Calculated properties

According to the study of doping limits (r2SCAN+rVV10, against HSE06's band edges), SiSe (space group Pmma, #51) has a p-type doping limit above the VBM of -1.57 eV.